First-principles data

| Crystal | Space group | System | Method | Remark | Result |
|---|---|---|---|---|---|
| MgAg2GeTe4 | I-42m | neutral Mg-on-Ge antisite, 32-atom cell | r²SCAN | doubtful: the moment doesn't fit the electron count, so bands are partly filled on this k-mesh | net spin moment of the cell 0.686 μB; largest spin moment on one atom 0.053 μB |
| Hf2CoAl3 | P63/mmc | neutral Hf vacancy, 36-atom cell | r²SCAN | doubtful | net spin moment of the cell 8.187 μB |
| Ba₃InSe₄Cl | I4/mcm, #140 | neutral Li in an interstitial position, supercell of 36 atoms | r²SCAN+D4 | - | net spin moment of the cell 1 μB; largest spin moment on one atom 0.171 μB |
| Cs2Te3 | Immm | Sb substituting for Te (4-fold site), 1 in 21 | LDA | - | net spin moment of the cell 1 μB; largest spin moment on one atom 0.563 μB |
| H₂InAsO₅ | P-1, #2 | Si substituting for As, 1 out of 4 | r²SCAN+D3(BJ) | - | net spin moment of the cell 1 μB; largest spin moment on one atom 0.569 μB |
| Na3Ba3SbBi2 | P31m | Lu substituting for Ba, 1 in 9 | DD-RSH-CAM | doubtful | net spin moment of the cell 1 μB |
| ordered Hf₀.₆Zr₀.₄S₀.₂Se₁.₈ | P3m1, #156 | neutral vacancy on the Zr sublattice (site 2 of 2), supercell of 45 atoms | MS-B86bl | doubtful: the moment doesn't fit the electron count, so bands are partly filled on this k-mesh | net spin moment of the cell 2.9 μB; largest spin moment on one atom 0.312 μB |
| CaY₂O₄ | Fd-3m, #227 | Pb substituting for Y, 1 out of 16 | BEEF-vdW | - | net spin moment of the cell 0.999 μB; largest spin moment on one atom 0.235 μB |
| KLaGeSe₄ | P2₁, #4 | neutral Ge-on-Se antisite (site 1 of 4), supercell of 28 atoms | PBEsol | - | net spin moment of the cell 2 μB; largest spin moment on one atom 0.501 μB |
| Li₂MnTeO₆ | C2, #5 | neutral vacancy on the Li sublattice (6-fold site), supercell of 30 atoms | mBEEF | - | net spin moment of the cell 8 μB; largest spin moment on one atom 2.746 μB |
| zinc-blende cadmium telluride | - | Fe substituting for Cd, 1 out of 16 | r²SCAN | - | net spin moment of the cell 3.999 μB; largest spin moment on one atom 3.397 μB |
| Na2SiTeO6 | R3 | neutral Te vacancy, 40-atom cell | r²SCAN+D3(BJ) | - | net spin moment of the cell 6 μB; largest spin moment on one atom 0.740 μB |